tetragonal BaAu2P4 [No. 139] was studied in r²SCAN, where its ρ_calc equals 7.153 g cm⁻³, its average distance from each atom to its closest neighbor equals 2.501 Å, its unit cell dimension a equals 6.493 Å, its unit-cell parameter c equals 7.215 Å and its average of the 4 shortest interatomic distances from the Au site equals 2.455 Å.
Within GGA-PBEsol, Au3Pd2In [P-6m2] is found to have a ρ_calc of 15.13 g cm⁻³, an average distance from each atom to its closest neighbor of 2.782 Å, a unit cell dimension a of 2.951 Å, a unit-cell parameter c of 13.37 Å and an average of the 12 shortest interatomic distances from the Pd site of 2.862 Å.
orthorhombic Mg3La3CuAu2Zn3 [No. 44] was studied in r²SCAN, where its ρ_calc equals 7.188 g cm⁻³, its average distance from each atom to its closest neighbor equals 3.029 Å, its unit cell dimension a equals 4.984 Å, its b lattice parameter equals 15.02 Å, its unit-cell parameter c equals 7.057 Å and its average distance d_avg from Cu to the 8 nearest atoms equals 3.036 Å.
cubic Ba2LaSbO6 [No. 225] was studied in r²SCAN, where its ρ_calc equals 6.440 g cm⁻³, its average distance from each atom to its closest neighbor equals 2.241 Å, its unit cell dimension a equals 8.667 Å and its average of the 6 shortest interatomic distances from the La site equals 2.344 Å.
tetragonal Pt2Cu [No. 139] was studied in r²SCAN, where its ρ_calc equals 17.85 g cm⁻³, its average distance from each atom to its closest neighbor equals 2.643 Å, its unit cell dimension a equals 2.733 Å, its unit-cell parameter c equals 11.29 Å and its average of the 12 shortest interatomic distances from the Pt site equals 2.730 Å.
Within r²SCAN, rhombohedral SbRuF6 [No. 148] is found to have a ρ_calc of 4.716 g cm⁻³, an average distance from each atom to its closest neighbor of 2.028 Å, a unit cell dimension a of 5.297 Å, a unit-cell parameter c of 14.64 Å and an average of the 6 shortest interatomic distances from the Ru site of 2.003 Å.
cubic K2MgZnF6 [No. 225] was studied in GGA-PBEsol, where its ρ_calc equals 3.611 g cm⁻³, its average distance from each atom to its closest neighbor equals 2.162 Å, its unit cell dimension a equals 8.034 Å, its average distance d_avg from Zn to the 6 nearest atoms equals 2.030 Å and its average distance d_avg from Mg to the 6 nearest atoms equals 1.986 Å.
Within r²SCAN, AgCuZnSiSe4 [I-4] is found to have a ρ_calc of 5.328 g cm⁻³, an average distance from each atom to its closest neighbor of 2.380 Å, a unit cell dimension a of 5.673 Å, a unit-cell parameter c of 11.25 Å and an average of the 4 shortest interatomic distances from the Si site of 2.306 Å.
Within r2SCAN+rVV10, trigonal Zr3Se4Te2 [No. 164] is found to have a ρ_calc of 5.687 g cm⁻³, an average distance from each atom to its closest neighbor of 2.737 Å, a unit cell dimension a of 3.850 Å, a unit-cell parameter c of 19.21 Å and an average of the 6 shortest interatomic distances from the Zr site of 2.763 Å.
tetragonal AuCuAsO4 [No. 82] was studied in r²SCAN, where its ρ_calc equals 7.245 g cm⁻³, its average distance from each atom to its closest neighbor equals 1.837 Å, its unit cell dimension a equals 5.706 Å, its unit-cell parameter c equals 5.624 Å and its average of the 4 shortest interatomic distances from the Au site equals 2.306 Å.
monoclinic NbZnI4 [No. 12] was studied in r2SCAN+D3(BJ), where its ρ_calc equals 5.815 g cm⁻³, its average distance from each atom to its closest neighbor equals 2.826 Å, its unit cell dimension a equals 14.90 Å, its b lattice parameter equals 3.849 Å, its unit-cell parameter c equals 7.386 Å and its conventional-cell β equals 116.2 °.
Within r²SCAN, rhombohedral In7P2Sb5 [No. 160] is found to have a ρ_calc of 5.394 g cm⁻³, an average distance from each atom to its closest neighbor of 2.715 Å, a unit cell dimension a of 4.508 Å, a unit-cell parameter c of 77.39 Å and an average of the 4 shortest interatomic distances from the In site of 2.764 Å.
cubic nickel trifluoride (NiF3) [No. 221] was studied in r²SCAN, where its ρ_calc equals 3.802 g cm⁻³, its average distance from each atom to its closest neighbor equals 1.848 Å, its unit cell dimension a equals 3.697 Å and its average of the 6 shortest interatomic distances from the Ni site equals 1.848 Å.
Within r²SCAN, tetragonal Zr2TiZn [No. 131] is found to have a ρ_calc of 6.403 g cm⁻³, an average distance from each atom to its closest neighbor of 2.728 Å, a unit cell dimension a of 5.371 Å, a unit-cell parameter c of 5.317 Å and an average of the 12 shortest interatomic distances from the Zn site of 2.992 Å.
Within GGA-PBEsol, monoclinic RbPBr6 [No. 12] is found to have a ρ_calc of 3.690 g cm⁻³, an average distance from each atom to its closest neighbor of 2.513 Å, a unit cell dimension a of 10.75 Å, a b lattice parameter of 7.741 Å, a unit-cell parameter c of 7.962 Å and a conventional-cell β of 126.0 °.
Within GGA-PBEsol, hexagonal CaCo3SnGe [No. 187] is found to have a ρ_calc of 7.190 g cm⁻³, an average distance from each atom to its closest neighbor of 2.513 Å, a unit cell dimension a of 5.403 Å, a unit-cell parameter c of 3.729 Å and an average of the 8 shortest interatomic distances from the Co site of 2.567 Å.